First-principles data

BaSrBiAt in R3m by r2SCAN+rVV10 => nearest neighbours (Sr–Bi) 3.33 Å, nearest neighbours (Ba–Bi) 3.44 Å, nearest neighbours (Sr–At) 3.67 Å
ScAuSn in P6₃mc by r2SCAN => nearest neighbours (Au–Sn) 2.75 Å, nearest neighbours (Sc–Au) 2.86 Å
C3H3AgN2 in Pbca by r2SCAN+rVV10 => nearest neighbours (C–H) 1.08 Å, nearest neighbours (C–N) 1.34 Å, nearest neighbours (Ag–N) 2.07 Å
Mo₂Zn₉Ga₃ in P3̄m1 by r2SCAN => nearest neighbours (Mo–Ga) 2.60 Å, nearest neighbours (Zn–Zn) 2.60 Å
Tl₃BiSb₂Te₆ in C2/m by r2SCAN+rVV10 => nearest neighbours (Sb–Te) 3.09 Å, nearest neighbours (Bi–Te) 3.14 Å, nearest neighbours (Tl–Te) 3.34 Å
La₂MgVO₆ in P2₁/c by r2SCAN+U => nearest neighbours (V–O) 1.87 Å, nearest neighbours (Mg–O) 2.05 Å, nearest neighbours (La–O) 2.43 Å
SrMgAu₂Ge₂ in P3̄m1 by r2SCAN => nearest neighbours (Au–Ge) 2.58 Å, nearest neighbours (Mg–Au) 2.90 Å, nearest neighbours (Sr–Ge) 3.30 Å
NiRhZnAl in F4̄3m by r2SCAN => nearest neighbours (Ni–Al) 2.53 Å, nearest neighbours (Ni–Zn) 2.53 Å, nearest neighbours (Rh–Zn) 2.53 Å
orthorhombic Bi₅O₇I by r2SCAN+rVV10 => nearest neighbours (Bi–O) 2.12 Å, nearest neighbours (O–I) 3.50 Å
Ba₆Ga₅ in Immm by r2SCAN => nearest neighbours (Ba–Ga) 3.48 Å
Ir₅CuZn₆ in Cmmm by r2SCAN => nearest neighbours (Ir–Zn) 2.56 Å, nearest neighbours (Cu–Zn) 2.58 Å
CdMnO₂Cl in P2₁/m by r2SCAN+U => nearest neighbours (Mn–O) 1.84 Å, nearest neighbours (Cd–O) 2.20 Å, nearest neighbours (Mn–Cl) 2.65 Å
CaScZnGa in F4̄3m by r2SCAN => nearest neighbours (Ca–Zn) 3.01 Å, nearest neighbours (Sc–Ga) 3.01 Å
C₆H₈Cl₂N₄O₈ in P2₁/c by r2SCAN+rVV10 => nearest neighbours (H–N) 1.02 Å, nearest neighbours (C–H) 1.08 Å, nearest neighbours (C–C) 1.40 Å, nearest neighbours (O–Cl) 1.44 Å
LaIn in Cmcm by r2SCAN => nearest neighbours (In–In) 2.95 Å, nearest neighbours (La–In) 3.41 Å
MgNi₃Zn₄ in P4/mmm by r2SCAN => nearest neighbours (Ni–Zn) 2.49 Å, nearest neighbours (Mg–Ni) 2.68 Å
HfCoPdZn in F4̄3m by r2SCAN => nearest neighbours (Co–Zn) 2.69 Å, nearest neighbours (Hf–Co) 2.69 Å, nearest neighbours (Hf–Pd) 2.69 Å
Sr2PtRuO6 in C2/m by r2SCAN => nearest neighbours (Ru–O) 1.91 Å, nearest neighbours (Pt–O) 1.95 Å, nearest neighbours (Sr–O) 2.45 Å
C₉H₁₃N₃O in P1̄ by r2SCAN+rVV10 => nearest neighbours (H–N) 1.01 Å, nearest neighbours (C–H) 1.08 Å, nearest neighbours (C–O) 1.25 Å, nearest neighbours (C–N) 1.33 Å, nearest neighbours (C–C) 1.38 Å
Ce2CoGe in P21/m by r2SCAN => nearest neighbours (Ce–Co) 2.04 Å, nearest neighbours (Co–Ge) 2.43 Å, nearest neighbours (Ce–Ge) 2.98 Å
KLiU₂S₄ in Cmcm by r2SCAN => nearest neighbours (Li–S) 2.38 Å, nearest neighbours (U–S) 2.81 Å, nearest neighbours (K–S) 3.21 Å
KGaPaBr₆ in P3̄1c by r2SCAN+rVV10 => nearest neighbours (Pa–Br) 2.81 Å, nearest neighbours (Ga–Br) 3.06 Å, nearest neighbours (K–Br) 3.25 Å
Co₂Ni₂Cu in P3̄m1 by r2SCAN => nearest neighbours (Co–Co) 2.43 Å, nearest neighbours (Co–Ni) 2.46 Å, nearest neighbours (Cu–Cu) 2.48 Å
NiCu₃ in Fm3̄m by r2SCAN => nearest neighbours (Cu–Cu) 2.44 Å, nearest neighbours (Ni–Cu) 2.44 Å